## LaYNa2O4 [P2/m, #10]
DFT (PBEsol) results
average volume per atom: 14.8 Å³ per atom

## C8H24Cl2AuN4O8 [P-1, #2]
PBEsol+D3(BJ) results
remark: doubtful: it includes the strain energy of another functional's geometry
E_form: -0.23 eV/atom

## Pt18Fe4CrV [I4/mmm, #139]
DFT (PBEsol) results
remark: not the ground state
lattice constant a: 5.460 angstrom
cell length c: 23.18 angstrom
mass per unit volume: 18.45 g/cm^3
nearest-neighbor distance averaged over all atoms: 2.723 angstrom
minimum first-shell distance around Pt: 2.719 angstrom
d_max from Pt to its first coordination shell: 2.751 angstrom

## Ni3Ti [P63/mmc, #194]
DFT (PBEsol) results
E_form: -0.50 eV/atom
experiment: Ni3Ti (hexagonal, P63/mmc): formation enthalpy = -33.5 kcal/mol (298 K)

## PbZrSr2O6 [I4/m, #87]
HSE06 hybrid DFT results
calculated minimum direct band gap: 3.973 eV

## CuB2GeO6 [R-3, #148]
r2SCAN meta-GGA results
average DOS within approximately ±0.2 eV of the Fermi level: 0.491 states/eV per atom
spin polarization ratio near the Fermi energy: -100 %
largest local spin magnetic moment μ_spin: 0.711 μB

## CdHg3Te4 [Pmn21], -2.25% biaxial strain in the (001) plane
GAM results
average volume per atom: 38.1 Å³ per atom

## COSe [R3m]
HISS results
calculated minimum direct band gap: 5.900 eV
harmonic mean of the directional hole effective masses: 2.562 m₀

## α-NbO2, at 1.5 GPa
r2SCAN meta-GGA results
lowest zone-center optical phonon frequency (negative if imaginary): 70.87 cm^-1

## Hf4N3 [C2/m, #12], -2% biaxial strain in the (001) plane
r2SCAN meta-GGA results
d_max from N to its first coordination shell: 2.290 angstrom
ε_⊥ (normal to the (001) plane): 1.627 %

## C10HgMn2O10 [P-1], at 4.5 GPa
optPBE-vdW results
remark: doubtful
effective mass of electrons: 2.29 m₀

## HgAuCsS2 [Cmme, #67]
GW (G0W0 from HSE06) results
calculated band gap: 2.91 eV

## half-Heusler YNiBi [F-43m]
DFT (PBEsol) results
remark: without LO-TO splitting
highest Γ-point phonon frequency: 185 cm^-1

## Sn4Au2Pd [R-3m, #166], on the lattice of PdAu2In4
r2SCAN meta-GGA results
nearest-neighbor distance averaged over all atoms: 2.747 angstrom
mean radius of the first coordination shell around the tin site: 2.908 angstrom

## MnCuO2 [P-1, #2]
vdW-DF2 results
effective mass of electrons: 1.14 m₀

## V2RbCsN4 [F-43m, #216], -1.2% biaxial strain in the (001) plane
PET-OMat-S (machine-learned potential) results
ΔE vs. the undeformed cell: 1.690 meV per atom
mean in-plane normal stress in the tension-positive convention: -1.276 GPa

## Ni2AuCuIn8 [P422]
HSE06 hybrid DFT results
average DOS within approximately ±0.4 eV of the Fermi level: 0.356 states/eV per atom

## Al5Ir2NiCo2 [P-1, #2], P-1 order
PBEsol+DMFT results
maximum dynamically screened moment of a d shell in the paramagnetic state: 0.231 μB
largest unscreened (instantaneous) d-shell local moment: 1.350 μB
quasiparticle mass enhancement: 1.310

## RhPtW6 [P4/mmm, #123], +1% uniaxial strain along [001]
r2SCAN meta-GGA results
average volume per atom: 15.6 Å³ per atom

## Pd3Te8 [R-3], +2.4% uniaxial strain along [0001], other dimensions held
r2SCAN meta-GGA results
calculated band gap: 0.00 eV

## RuHf2Ge2 [P4/mbm, #127]
DFT-LDA results
calculated band gap: 0.00 eV

## CoFeMn2O4 [I-4, #82]
DFT (PBEsol) results
remark: not the ground state
average DOS within approximately ±0.2 eV of the Fermi level: 0.952 states/eV per atom
spin polarization ratio near the Fermi energy: -16.89 %
largest local spin magnetic moment μ_spin: 3.634 μB

## RuV [Imma, #74]
vdW-DF-cx results
remark: doubtful: it includes the strain energy of another functional's geometry
E_form: -0.23 eV/atom

## Hg5Cd3Se4Te4 [R3m, #160]
PET-OMat-S (machine-learned potential) results
lowest zone-center optical phonon frequency (negative if imaginary): 12.57 cm^-1